Simulation summary

formula & space group & case & functional & remark & result \\
\hline
matlockite-type PbBrF & - & - & hybrid DFT (HSE06) & - & computed least direct gap 3.59 eV; density 7.32 g/cm³; energy above competing phases -19 meV/atom \\
Gd1 H3 O3 & P2$_{1}$ & U: 5, valence: 3 & r²SCAN+U, with Gd³⁺ and U = 5 eV & - & position of the highest filled 4f level by r2SCAN+U -4.4 eV; position of the lowest empty 4f level by r2SCAN+U 7.3 eV \\
Mn5 Na6 S8 & C2 & - & DFT (r2SCAN) & the magnetic order is undecided & largest atomic moment 4.17 μB; magnetisation 0.13 T; lead of parallel spins over the best other order -246 meV per magnetic atom \\
Cu1 Ni1 Sc3 Si1 & Cmcm & - & DFT (r2SCAN) & - & density 4.53 g/cm³; energy above competing phases 53 meV/atom; cohesive energy 4.75 eV/atom; states at Fermi level 0.64 per eV per atom \\
Bi1 Ge1 O6 Ta1 & P-1 & - & r²SCAN+rVV10 & - & formation energy -2.2 eV/atom \\
Os1 U1 & P6$_{3}$/mmc & - & DFT (r2SCAN) & - & volume 19 Å³/atom \\
ordered K$_{0.5}$Li$_{0.5}$BiTe$_{2}$ & R-3m & - & HSE06 with spin-orbit coupling & - & computed band gap 0.6 eV \\
Ba1 F1 Se1 & C2/m & - & r²SCAN+rVV10 & - & density 5.40 g/cm³; energy above competing phases -15 meV/atom; cohesive energy 4.89 eV/atom \\
Sr(OH)F & Pnma & - & r²SCAN+rVV10 & - & density 4.43 g/cm³; energy above competing phases -2 meV/atom; cohesive energy 4.87 eV/atom \\
F5 Y1 Zn1 & I-4m2 & - & DFT (PBE) & - & formation energy -3.3 eV/atom \\
Cl11 N3 P4 & R3 & - & r²SCAN+D4 & - & net magnetic moment 0.0 μB/atom \\
Hf2 O7 W1 & P-1 & - & DFT (PBE) & - & volume 13 Å³/atom \\
I4 Na4 Se1 Sr1 & I4/mmm & - & DFT (r2SCAN) & - & volume 33 Å³/atom \\
As1 Fe1 Mn1 & P-62m & transition: Curie & PBE force theorem, Monte Carlo & - & Curie temperature by the force theorem 818 K \\
Mn1 O5 S1 & C2/c & - & DFT (PBE) & - & largest atomic moment 1.97 μB; magnetisation 0.00 T; lead of parallel spins over the best other order -99 meV per magnetic atom \\
La2 Mn1 O6 V1 & P2$_{1}$/c & - & r²SCAN+U & - & lesser of the donor's d share of the valence edge and the acceptor's d share of the conduction edge 32 % \\